First-principles data

PbSiGe2 (P-4m2), P222 order
functional: DFT-PBE
DOS near EF (about ±0.4 eV): 0.116 states/eV per atom

Al2Cu9Ru (P-3m1), 5 GPa
functional: DFT-PBEsol
DOS near EF (about ±0.4 eV): 0.465 states/eV per atom

Fe6In3LiSb3 (P-6m2)
functional: DFT-PBEsol
DOS near EF (about ±0.4 eV): 0.827 states/eV per atom
spin polarisation in the vicinity of the Fermi level: -36.48 %
maximum site-projected spin moment: 1.983 Bohr magnetons

Ga2N6ScY3 (Pmmm), lattice parameters set to Y3ScIn2N6 values
functional: DFT-PBEsol
DOS near EF (about ±0.4 eV): 0.120 states/eV per atom

Nb2S3Se (P-6m2), P3m1 ordered phase, 15% dissimilar pairs
functional: GFN1-xTB (tight binding)
DOS near EF (about ±0.4 eV): 1.023 states/eV per atom
energy measured from that of the P3m1 ordering with an unlike-pair fraction of 20%: -16.25 meV atom⁻¹

T-CuLa2O4 (I4/mmm)
functional: DFT (LDA)
DOS near EF (about ±0.4 eV): 0.159 states/eV per atom

BSb (I4/mmm)
functional: DFT-PBEsol
remark: doubtful
DOS near EF (about ±0.4 eV): 0.416 states/eV per atom

C2Mo3N4Zr3 (P3m1)
functional: DFT (r2SCAN)
DOS near EF (about ±0.4 eV): 0.438 states/eV per atom

Pt3NiSi4 (Pmc21)
functional: DFT-PBE
DOS near EF (about ±0.4 eV): 0.279 states/eV per atom

CrTiNbN3 (P-3m1), P-3m1 order with 0% unlike pairs
functional: TPSS
DOS near EF (about ±0.4 eV): 0.424 states/eV per atom
spin polarisation in the vicinity of the Fermi level: -4.35 %
maximum site-projected spin moment: 2.246 Bohr magnetons

Mo2S7SeV2 (Pm)
functional: PBE+D3(BJ)
DOS near EF (about ±0.4 eV): 0.314 states/eV per atom
spin polarisation in the vicinity of the Fermi level: -20.82 %
maximum site-projected spin moment: 0.685 Bohr magnetons

CMoN2Ti2 (P-3m1), under uniaxial strain of +1.6% in the [1-100] direction
functional: WC
DOS near EF (about ±0.4 eV): 0.411 states/eV per atom